bare Pt(111), ordered monolayer of the phosphonic acid C12H27O3P (R-PO(OH)2 → RPO3* + H2, R = dodecyl), 5 molecules per nm², 1 per cell by r²SCAN+rVV10 on rev-vdW-DF2 geometries (remark: this kind of calculation missed its lab check; such changes were mostly too negative) → work function change upon coating -1.64 eV
bare wurtzite ZnO(10-10), ordered monolayer of the phosphonic acid C6H2F5O3P (R-PO(OH)2 → RPO3H* + H*, R = pentafluorophenyl, H* on a surface anion), 2.39 molecules per nm², 2 per cell by BEEF-vdW on rev-vdW-DF2 geometries (remark: this kind of calculation missed its lab check; such changes were mostly too negative; protons moved, so the layer isn't quite the equation's product) → work function change upon coating (vacuum level shift, no band bending) 1.07 eV
adsorbate-free rutile-type TiO$_{2}$(110), ordered monolayer of the carboxylic acid C11H5F17O2 (R-COOH → RCOO* + H*, R = 1H,1H,2H,2H-perfluorodecyl, H* on a surface anion), 2.09 × 10¹⁴ molecules/cm², 2 per cell by rev-vdW-DF2 (remark: this kind of calculation missed its lab check; sensitive to the slab's thickness; such changes were mostly too negative) → work function change upon coating (vacuum level shift, no band bending) -0.62 eV
clean RuAl(110) surface, ordered monolayer of the carboxylic acid C9H18O2 (R-COOH → RCOO* + ½ H2, R = octyl), 5.32 × 10¹⁴ molecules/cm², 2 per cell by rev-vdW-DF2 (remark: this kind of calculation missed its lab check; r2SCAN+rVV10's magnetism here may be an artefact; such changes were mostly too negative) → work function change upon coating -1.43 eV